DFT results

1. the Cu adatom on Al/Cu-terminated C2/m CuAl(20-1), top atoms shifted to the lowest form found in the cut's own cell, cell with β = 125°: r2SCAN meta-GGA (remark: this method missed its lab check on pure metals' adatoms; this form of the face wouldn't be stable in equilibrium) migration energy barrier in the [01̄0] direction 0.55 eV, diffusion activation energy Q = E_f + Em along [01̄0], stoichiometric crystal at 300 °C 1.31 eV, migration barrier perpendicular to [01̄0] 1.30 eV, ΔEf + ΔEm for diffusive transport perpendicular to [01̄0], stoichiometric crystal at 300 °C 2.06 eV
2. gaseous BF2I, name: difluoroiodoborane: ωB97M-V//ωB97X-D3(BJ) B 2p character of the excess-electron orbital in the relaxed anion 30 %, B 2s character of the excess-electron orbital in the relaxed anion 29 %, I 5p character of the excess-electron orbital in the relaxed anion 20 %, F 2p character of the excess-electron orbital in the relaxed anion 10 %, proportion of the added electron's orbital lying outside the occupied shells of the free atoms at the optimized anion geometry 12 %, RMS radius of the excess-electron orbital in the relaxed anion 2.0 angstrom
3. pristine Mo(110), ordered monolayer of the phosphonic acid C11H23O3P (R-PO(OH)2 → RPO3H* + ½ H2, R = undec-10-enyl), areal density 3.58 nm⁻², 1-molecule supercell: rev-vdW-DF2 (remark: this kind of calculation missed its lab check; such changes were mostly too negative) ΔΦ -1.60 eV
4. Al₂O₃ (R3̄c, rhombohedral), corundum phase, under uniaxial tensile stress in the [101̄1̄] direction: HSE06 on r2SCAN geometries (remark: the same calculation in r2SCAN missed its lab check) tensile σ_ideal (estimated at r2SCAN ε_peak) 20.0 GPa
5. gas-phase dissociation MoO2Cl2(py)⁺ (rearranged) → MoOCl2(py) + O⁺, py: pyridine: ωB97M-V//ωB97X-D3(BJ) (remark: not checked against measurements; a ground state's spin is unsure) dissociation energy at 0 K 9.83 eV
6. methylated a-SiO₂ slab modeling SiOCH, bearing 2.8 Si-CH₃ groups and 1.4 OH groups per nm², reaction O-H* + HBpin → O-B(pin)* + H2 (HBpin = pinacolborane), supercell area 1.45 nm², p_gas = 10 Pa: transition-state theory on HSE06-D3(BJ)//r2SCAN+rVV10 (remark: r2SCAN+rVV10 missed its lab check on sticking probabilities; one patch of a glass that a learned potential made; the slab may have a lower form) Arrhenius activation energy of the reaction from the adsorbed state at 250 °C 1.61 eV, log10 k_fwd (k_fwd in s⁻¹, adsorbed reactant) at 250 °C -3.0, base-10 logarithm of the reverse rate coefficient in s⁻¹ at 250 °C -11.9, log10 of the reaction probability at 250 °C -13.6
7. gas-phase reaction Al(CH3)2I → Al(CH2)I + CH4: r2SCAN+rVV10//PBE0-D3(BJ) (remark: not checked against measurements) heat of reaction, ΔH, at 298 K 280.7 kJ mol⁻¹
8. Cu native-oxide surrogate, Cu₂O(100) with 5.6 bridging OH per square nanometer, reaction EtOH → OEt* + H* (by O-H scission; EtOH = ethanol), supercell area 1.43 nm², p_gas = 10 Pa: transition-state theory on HSE06-D3(BJ)//r2SCAN+rVV10 (remark: r2SCAN+rVV10 missed its lab check on sticking probabilities; with estimated vibrations) log10 k_fwd (k_fwd in s⁻¹, adsorbed reactant) at 250 °C 5.3
9. H-passivated AlN(0001), except at the reaction site, reaction Mg(C5H5)2(g) + NH2* → NH(MgC5H5)* + C5H6(g) (exchange with a surface group; the two bonds swap partners) at a surface Al atom, H adatoms at 0.75 per surface atom, one of them on an adjacent Al, 1.00 nm² cell: transition-state theory on ωB97M-V//r2SCAN+rVV10 (remark: not checked against measurements; the surface rearranged as it relaxed) log10(k/s⁻¹) from an intermediate at 1100 °C 6.7, log10(k/s⁻¹) from an intermediate at 1350 °C 7.7, log10(k/s⁻¹) from an intermediate at 1600 °C 8.5
10. amorphous HfO₂ with 6.7 OH per 100 Å² of surface, tetrakis(dimethylamido)hafnium adsorbed on a full inhibitor layer of butylamine (bound by BuNH2 + OH* → C4H10N* + H2O; 4.2 per nm²), less one molecule per cell,, supercell area 1.19 nm², p_gas = 10 Pa: transition-state theory on r2SCAN+rVV10 (remark: not checked against measurements; one patch of a glass that a learned potential made; the adsorbed precursor has a lower state, perhaps behind a barrier; with estimated vibrations) base-10 logarithm of the equilibrium fractional coverage of the intact adsorbate at 250 °C, without reactions -7.5
11. polar orthorhombic ZrO₂ (space group 29) with a cation-site Ti fraction of 6.25%, film orientation (111), biaxial strain +3%, one Zr₃₀Ti₂O₆₄ SQS, switching path: uniform, via Pbcm, oxygen through the cation planes: r2SCAN+rVV10 (remark: the polar phase is strongly distorted) average anion displacement relative to the cations 0.858 angstrom, effective charge per anion over the polarisation reversal path -2.03 e
12. otherwise H-covered Si(001) with a (2×1) reconstruction, reaction Si2H6(g) → Si2H5* + H* (dissociative adsorption) at the two atoms of one dimer (bare Si and bare Si), 2.36 nm² slab cell: r2SCAN+rVV10 transition-state interatomic distance of the Si–Si bond made in the reaction 2.86 angstrom, transition-state interatomic distance of the H–Si bond made in the reaction 1.60 angstrom, TS bond length of the Si–H bond that is cleaved 1.72 angstrom, lower bound on the magnitude of the imaginary frequency at the transition state 126 cm-1
13. reaction CHC(CF₃)O* + O* → CC(CF₃)O* + OH* on the Rh(111) surface: harmonic transition-state theory on rev-vdW-DF2 (remark: this method missed its lab check on barriers) log10 of the forward rate constant in s⁻¹ at 200 °C, per site at unit coverages -0.5, log10 of the forward rate constant in s⁻¹ at 300 °C, per site at unit coverages 1.9, log10 of the forward rate constant in s⁻¹ at 400 °C, per site at unit coverages 3.6, log10 of the reverse rate coefficient in s⁻¹ per surface site at 300 °C, for unit coverages of the reacting species 3.7
14. amorphous oxide of Ga and Zn in the atomic ratio 1:2, Zn atom (bonded to 4 O; 3.14 Å from the defect) at interstitial H (charge -1; as a hydroxyl; nearest metals Ga at 2.3 Å, Ga at 2.5 Å, Ga at 2.6 Å, Zn at 3.1 Å and Zn at 3.1 Å): r2SCAN meta-GGA (remark: such values missed their lab check; a learned potential made the glass; metals trap two of the electrons, and in HSE06 such forms are almost never as stable as charge +1) ⁶⁷Zn quadrupolar coupling constant C_Q -15.7 MHz, EFG asymmetry parameter η 0.06
15. a-InGaZnO₄ (low density, 4.75 g/cc), Zn atom (bonded to 3 O at 1.87 to 1.91 Å), pristine, quenched model 2: r2SCAN meta-GGA (remark: such values missed their lab check; a learned potential made the glass) ⁶⁷Zn quadrupolar coupling constant C_Q 55.8 MHz, EFG asymmetry parameter η 0.07
16. the gas-phase reaction SnCl3(OMe) → SnHCl3 + HCHO: PBE0-D3(BJ) (remark: not checked against measurements) single-step barrier height in enthalpy at 298 K 221.3 kJ mol⁻¹, ΔS^‡ for one step at 298 K, 1 bar -7 J/(mol K)
17. NCO⁻ + Ga(NCO) fragmentation channel in DEA to gaseous Ga(NCO)₂: ωB97M-V//ωB97X-D3(BJ) (remark: not checked against measurements) 0 K thermochemical limit for the reaction -1.54 eV
18. a-InGaZnO (In:Ga:Zn = 2:1:1), In atom (bonded to 5 O; 2.54 Å from the defect) at interstitial H (charge +1; as a hydroxyl; nearest metals Zn at 2.5 Å, In at 2.5 Å, In at 2.6 Å, Ga at 2.7 Å and In at 3.1 Å): r2SCAN meta-GGA (remark: such values missed their lab check, which had only other elements; a learned potential made the glass) ¹¹⁵In nuclear quadrupole coupling constant (C_Q) -204 MHz, EFG asymmetry parameter η 0.73
19. the gas-phase reaction Cu(allyl) → Cu + allyl: a collision-limit estimate on ωB97M(2)//PBE0-D3(BJ) (remark: not checked against measurements) common logarithm of an upper bound on the high-pressure-limit rate constant in s⁻¹ at 200 °C -4.9, common logarithm of an upper bound on the high-pressure-limit rate constant in s⁻¹ at 300 °C -1.3, common logarithm of an upper bound on the high-pressure-limit rate constant in s⁻¹ at 400 °C 1.2
20. Ti(HN(CH3)2)CpN adsorbed on N/Ti-terminated TiN(100): optB88-vdW//rev-vdW-DF2 (remark: the same calculation in rev-vdW-DF2 missed its lab check) E_f (vs. Ti(s), CH₄(g), NH₃(g), H₂(g)) 4.73 eV
21. amorphous TiO₂ with 4.1 OH per 100 Å² of surface, reaction O-H* + Hf(NMe2)4 → O-Hf(NMe2)3* + HNMe2 (Hf(NMe2)4 = tetrakis(dimethylamido)hafnium) at a full inhibitor layer of butanethiol (bound by BuSH + OH* → C4H9S* + H2O; 2.7 per nm²), less one molecule per cell,, supercell area 1.46 nm², p_gas = 10 Pa: transition-state theory on optB88-vdW//r2SCAN+rVV10 (remark: not checked against measurements; one patch of a glass that a learned potential made; with estimated vibrations) Arrhenius activation energy for desorption of the gaseous product at 250 °C 0.75 eV, base-10 logarithm of the product desorption rate constant in s⁻¹ at 250 °C 10.7
22. an adlayer of ZrCp on Si-terminated ZrSi2(021) (axes c < a < b), 0.92 nm² cell: rev-vdW-DF2 work function for an areal density of 4.4 adsorbates per nm² 3.16 eV, q_Bader per adsorbate (average, 4.4 nm⁻²) 0.63 e
23. MoP (P6̄m2, hexagonal), suspended (101̄0)-oriented film, 1.12 nm in thickness,, asymmetric slab of 8 atomic layers, ordered Cl adlayer of 9.7 atoms/nm² on the P-terminated top surface, T = 300 K, transport along [12̄10]: PBEsol + non-self-consistent spin-orbit coupling on rescaled r2SCAN geometries (remark: not checked against measurements; the adsorbed atoms are so close that they probably repel and overlap) width-normalized ballistic conductance 7.62 G₀/nm, Sharvin conductance per unit cross section GSh/A 0.530 ×10¹⁵ S/m², ballistic G/A as a fraction of the bulk value 0.845, bulk-normalized conductivity (CRTA, same τ as bulk) 0.578, ballistic conductance normalised by that of the bare film for the same transport direction 0.949
24. TaSi₂ (P6₂22, hexagonal), vacancies created by randomly removing Si atoms, 12.2 defects per 100 lattice sites, i.e. 18% of the Si sublattice: DFT (PBEsol) electronic density of states at the Fermi energy, N(EF) 0.43 states/(eV atom)